MgCdS2 (Cm), (010) surface, 10.2 Å film
functional: DFT-LDA
calculated smallest direct gap: 2.213 eV

monoclinic Pd<sub>2</sub>Co<sub>8</sub>Ni (#12)
functional: r2SCAN meta-GGA
net moment: 1.5 μB per atom

Hg3Zn5S7Se (P3m1), neutral Zn vacancy (site 5 of 5), 48-atom cell
functional: optPBE-vdW
remark: doubtful: the moment doesn't fit the electron count, so bands are partly filled on this k-mesh
net spin moment of the cell: 0.678 μB
largest spin moment on one atom: 0.070 μB

antiferrodistortive SrTiO<sub>3</sub>, F dopant on an O site (6-fold site), 1 in 24
functional: r2SCAN+D3(BJ)
substitution energy: -0.5 eV

VMn2Se3 (Pm), neutral Se vacancy (next to 2 Mn and 2 V), 24-atom cell
functional: HSE06 hybrid DFT
remark: doubtful: the moment doesn't fit the electron count, so bands are partly filled on this k-mesh
calculated widest gap near the Fermi level: 0.372 eV
calculated gap between filled and empty levels: 0.000 eV
net spin moment of the cell: 1 μB
largest spin moment on one atom: 4.249 μB

cubic Pd<sub>3</sub>In (#221), Cd dopant on a Pd site, 1 in 24
functional: r2SCAN meta-GGA
mean distance from the doped site to its 12 nearest neighbours: 2.856 Å
change in volume per atom: 0.903 %

Y<sub>2</sub>HfGa<sub>2</sub>, (100)-oriented slab, about 14 Å thick (on the ordered crystal's own axes), with Pb for the outermost Ga
functional: mTASK
work function: 2.9 eV

LaPtGeSi (P21/m), (110) surface, 9.0 Å film
functional: r2SCAN+D3(BJ)-ATM+SOC
density of states within about 0.2 eV of the Fermi level: 0.499 states/eV per atom